DFT results

* gas-phase reaction HfEt(OMe)3 → HfEt(OMe)2 + OMe: ωB97M-V//PBE0-D3(BJ) (remark: not checked against measurements) bond dissociation enthalpy (BDE) at 298 K 511.3 kJ/mol, reaction Gibbs free energy at 298 K and 1 bar 457 kJ/mol, reaction Gibbs free energy at 500 K and 1 bar 417 kJ/mol, reaction Gibbs free energy at 700 K and 1 bar 378 kJ/mol
* cristobalite-like GeSe2 [I-42d, no. 122], arsenic-on-germanium substitution: r²SCAN+rVV10 with HSE06 band edges (remark: a charge may not be stable; such peaks were too low in GaN; this method missed its lab check on levels) photoluminescence peak energy for radiative recombination of a conduction-band electron with the defect in charge state 0 0.78 eV
* amorphous Al2O3 with 7.2 OH per nm², F atom (bonded to Cl, and to Al of the surface) of intact adsorbed ClF3, coverage 0.90 per nm²: PBEsol ΔSCF on r²SCAN+rVV10 geometries (remark: not checked against measurements; one small patch, and a learned potential made the glass; the surface is metastable, as it has a lower form; at best metastable, as a reacted form is lower) F 1s binding energy shift vs. Cl-bonded F in gaseous ClF3 (F–Cl bond length 1.71 Å) -2.64 eV
* an O vacancy near the interface of Si4O5N2 on Si(001), 3.4 Å into the amorphous Si4O5N2 from interface 2, at a site bonded to 2 Si, Fermi level at the VBM of Si, against O2 molecules: hybrid DFT (HSE06) (remark: one site in one model; not checked against measurements) formation energy of the +2 charge state 6.97 eV, formation energy of the +1 charge state 7.08 eV, formation energy of the 0 charge state 5.90 eV
* isolated neutral Fe–Lu atom pair, lowest-energy electronic solution found: scalar-relativistic r²SCAN HOMO level at 0.3 Å separation -5.47 eV, HOMO level at 0.35 Å separation -5.65 eV, HOMO level at 0.4 Å separation -5.38 eV, HOMO level at 0.45 Å separation -4.07 eV, HOMO level at 0.5 Å separation -4.07 eV, HOMO level at 0.6 Å separation -3.34 eV
* rhombohedral LiTaO3 [R3c, no. 161], LiNbO3-type, uniaxial tension along [10-1-1], other stress components relaxed: DFT (r2SCAN) interatomic distance of the most elongated Ta-O neighbor pair at 8.8% strain in tension 2.417 Å, interatomic distance of the most elongated Ta-O neighbor pair at 10% strain in tension 2.475 Å, interatomic distance of the most elongated Ta-O neighbor pair at 12.5% strain in tension 2.587 Å
* aqueous [Co(C4H5O6)(H2O)4]⁺, octahedral, quartet, ligand bound by 1 alcohol OH and 1 carboxyl O, protonated at alcohol O, carboxyl O and coordinated alcohol O; ligand, in any protonation state: L-tartrate: B3LYP-D4/C-PCM with no outer waters largest harmonic vibrational wave number ν̃ 3831 1/cm
* reaction Rh(CH3C(O)CHC(CH2)O)(CO)2* → Rh(CO)2* + CH3C(O)CHC(CH2)O* on Si-terminated MnP-type RhSi(011) (axes b < a < c): harmonic transition-state theory on optB88-vdW//rev-vdW-DF2 (remark: the same calculation in rev-vdW-DF2 missed its lab check on barriers; only an estimate, as no saddle converged) log10 kf(200 °C) in s⁻¹ 12.4, log10 kf(300 °C) in s⁻¹ 12.5, log10 kf(400 °C) in s⁻¹ 12.5, log10 of the site-normalized backward rate constant in s⁻¹ at unit coverages, 300 °C 3.2